Computed values

| formula | case | method | remark | result |
|---|---|---|---|---|
| (111) face of silicon with every top atom singly terminated by hydrogen and a subsequent HF loading of 1.7 nm⁻² | recoil ejection of Si(SiH)F2 from the surface, whole Si(SiH)F2 group kicked along the outward surface normal, 3 Si–Si bonds to the surface, group's Si atom 2.98 Å below the topmost atom, 1.15 nm² cell, 0 K | RPBE on r²SCAN geometries | the same calculation in r2SCAN missed its lab check on differences between elements' cohesive energies | single-point removal energy of neutral Si(SiH)F2 with no geometry optimization 6.10 eV |
| hydroxylated α-cristobalite SiO2(101) (4.9 OH/nm², as single silanols) with 0.6 HCl/nm² added | recoil ejection of SiCl from the surface, outward momentum normal to the surface imparted to the entire SiCl moiety, attached via 3 Si–O bonds with its Si lying 3.51 Å beneath the topmost atom, 1.63 nm² simulation cell, 0 K | HSE06 on r²SCAN geometries | not checked against measurements | single-point removal energy of neutral SiCl with no geometry optimization 15.67 eV |
| β-Si3N4(0001), bare and reconstructed | recoil ejection of Si from the surface, primary knock-on atom Si, 0.66 Å deeper than the outermost atom, 3 Si–N bonds to the slab, directed along the normal toward vacuum, 1.50 nm² cell, 0 K | r2SCAN meta-GGA | not checked against measurements | vertical dissociation energy for removing a neutral silicon atom at fixed geometry 13.12 eV |
| clean Ru(0001) + 4.0 Cl/nm² | recoil ejection of RuCl from the surface, kick along the outward normal to the group fragment of 1 Ru and 1 Cl as a whole with ligands that it shared with its neighbours, which has 9 Ru-Ru and 2 Cl-Ru bonds to the surface and whose Ru lies 1.95 Å below the highest atom, 0.76 nm² cell at 0 K | PBEsol on r²SCAN geometries | the same calculation in r2SCAN missed its lab check on differences between elements' cohesive energies | frozen-atom removal energy (to take neutral fragment of 1 Ru and 1 Cl far away with every atom frozen) 10.38 eV |
| (100) surface of TiN, initially bare, with 8.4 chlorine atoms added per square nanometer | recoil ejection of TiCl from the surface, outward momentum normal to the surface imparted to the entire TiCl moiety, attached via 5 Ti–N bonds with its Ti lying 2.21 Å beneath the topmost atom, 0.71 nm² simulation cell, 0 K | PBEsol on r²SCAN geometries | not checked against measurements | single-point removal energy of neutral TiCl with no geometry optimization 8.99 eV |
| bare buckled-dimer Ge(100)-p(2×2) + F (1.6 nm⁻²) | recoil ejection of GeF from the surface, whole GeF group kicked along the outward surface normal, 3 Ge–Ge bonds to the surface, group's Ge atom 1.68 Å below the topmost atom, 1.28 nm² cell, 0 K | r²SCAN+rVV10 on r²SCAN geometries | the same calculation in r2SCAN missed its lab check on differences between elements' cohesive energies | single-point removal energy of neutral GeF with no geometry optimization 4.74 eV |
| bare rutile TiO2(110) | recoil ejection of O from the surface, O on top of the slab, bound to the surface by 2 O-Ti bonds, kicked 50° off the outward normal along a random unobstructed azimuth, 1.15 nm² lateral cell, 0 K | PBEsol on r²SCAN geometries | not checked against measurements | vertical dissociation energy for removing a neutral oxygen atom at fixed geometry 8.54 eV |
| (-111) surface of monoclinic HfO2, originally clean, then Br-substituted (O replaced by 2 Br, 3.1 per nm²) | recoil ejection of HfBr from the surface, Hf at z_top − 2.50 Å (z_top = highest atom), HfBr kicked as one unit along the outward normal with its shared ligands, bonded to the surface via 4 Hf-O, 1 Hf-Br and 1 Br-Hf, A = 1.31 nm², T = 0 K | r2SCAN meta-GGA | not checked against measurements | single-point removal energy of neutral HfBr with no geometry optimization 19.39 eV |
| clean Mo(110) + 4.8 F/nm² | recoil ejection of MoF from the surface, outward-normal kick to the whole MoF group incl. shared ligands, 10 Mo-Mo, 1 Mo-F and 2 F-Mo bonds to the surface, Mo 1.37 Å below the highest atom, 0.84 nm² cell, 0 K | RPBE on r²SCAN geometries | the same calculation in r2SCAN missed its lab check on differences between elements' cohesive energies | single-point removal energy of neutral MoF with no geometry optimization 7.54 eV |
| monolayer MoS2 with Cl substituting for S at 1.4 per nm² | recoil ejection of Mo from the surface, outward normal recoil of Mo (5 Mo-S, 1 Mo-Cl surface bonds, depth 1.77 Å below the top atom), cell area 1.40 nm², 0 K | r²SCAN+rVV10 on r²SCAN geometries | not checked against measurements | vertical dissociation energy for removing a neutral molybdenum atom at fixed geometry 11.33 eV |
| bare C54-TiSi2(001) | recoil ejection of Ti from the surface, outward normal recoil of Ti (2 Ti-Ti, 8 Ti-Si surface bonds, depth 0.07 Å below the top atom), cell area 1.57 nm², 0 K | r2SCAN meta-GGA | not checked against measurements; the free atom's calculated spin isn't the real one's | vertical dissociation energy for removing a neutral titanium atom at fixed geometry 6.58 eV |
| AlN(0001) with 75% of a monolayer of F, counted per top Al atom | recoil ejection of AlF2 from the surface, whole-group outward normal kick of AlF2 (shared ligands counted), surface bonds 3 Al-N + 2 F-Al, Al depth 1.69 Å below the highest atom, 1.00 nm² cell at 0 K | RPBE on r²SCAN geometries | not checked against measurements | single-point removal energy of neutral AlF2 with no geometry optimization 11.71 eV |
| clean W(110) + 21.2 H/nm² | recoil ejection of W from the surface, outward normal recoil of W (10 W-W, 4 W-H surface bonds, depth 1.21 Å below the top atom), cell area 0.85 nm², 0 K | RPBE on r²SCAN geometries | the same calculation in r2SCAN missed its lab check on differences between elements' cohesive energies; the free atom's calculated spin isn't the real one's | vertical dissociation energy for removing a neutral tungsten atom at fixed geometry 11.11 eV |
| initially bare Al(110), then modified (added Cl: 13.3 per nm²) | recoil ejection of AlCl from the surface, kick along the outward normal to the group fragment of 1 Al and 1 Cl as a whole with ligands that it shared with its neighbours, which has 6 Al-Al and 1 Cl-Al bonds to the surface and whose Al lies 5.69 Å below the highest atom, 0.90 nm² cell at 0 K | r²SCAN+rVV10 on r²SCAN geometries | the same calculation in r2SCAN missed its lab check on differences between elements' cohesive energies | frozen-atom removal energy (to take neutral fragment of 1 Al and 1 Cl far away with every atom frozen) 4.39 eV |
| non-crystalline InGaZnO4 with OH, rearranged, then with 3.4 chlorine per nm² replacing OH | recoil ejection of InCl from the surface, outward momentum normal to the surface imparted to the entire InCl moiety, attached via 4 In–O bonds with its In lying 1.89 Å beneath the topmost atom, 1.16 nm² simulation cell, 0 K | HSE06 on r²SCAN geometries | not checked against measurements; a learned potential made the glass | single-point removal energy of neutral InCl with no geometry optimization 8.10 eV |
| diamond(100)-(2×1), with one H on each dimer atom | recoil ejection of CH from the surface, whole CH group kicked along the outward surface normal, 3 C–C bonds to the surface, group's C atom 1.01 Å below the topmost atom, 1.01 nm² cell, 0 K | r²SCAN+rVV10 on r²SCAN geometries | the same calculation in r2SCAN missed its lab check on differences between elements' cohesive energies | single-point removal energy of neutral CH with no geometry optimization 11.81 eV |
| clean GaSb(110) surface | recoil ejection of Ga from the surface, primary knock-on atom Ga, 0.77 Å deeper than the outermost atom, 3 Ga–Sb bonds to the slab, directed along the normal toward vacuum, 1.58 nm² cell, 0 K | r²SCAN+rVV10 on r²SCAN geometries | not checked against measurements | vertical dissociation energy for removing a neutral gallium atom at fixed geometry 5.05 eV |
| Si0.5Ge0.5 (100) (2×1) dimer-reconstructed surface, one H per dimer atom, with 6.5 extra O/nm² | recoil ejection of O from the surface, primary knock-on atom O, 1.21 Å deeper than the outermost atom, 2 O–Si bonds to the slab, directed along the normal toward vacuum, 1.22 nm² cell, 0 K | r²SCAN+rVV10 on r²SCAN geometries | not checked against measurements | vertical dissociation energy for removing a neutral oxygen atom at fixed geometry 9.11 eV |
| clean InAs(110) surface | recoil ejection of As from the surface, As recoil perpendicular to and away from the surface, outermost site, 3 As–In surface bonds, cell area 1.57 nm², 0 K | r2SCAN meta-GGA | not checked against measurements | vertical dissociation energy for removing a neutral arsenic atom at fixed geometry 5.05 eV |